Computed values

crystal & space group & method & volume [Å³/atom] \\
\hline
MnSeF & P3m1 & rev-vdW-DF2 & 17.5 \\
Hg3SSe2 & Cmc21 & BLYP & 32.1 \\